Computed values

compound & symmetry & case & theory & density of states within about 0.4 eV of the Fermi level [states/eV per atom] \\
\hline
Y2NiSi3 & P6/mmm, no. 191 & neutral Y vacancy (next to 12 Si), 24-atom supercell & r2SCAN & 0.346 \\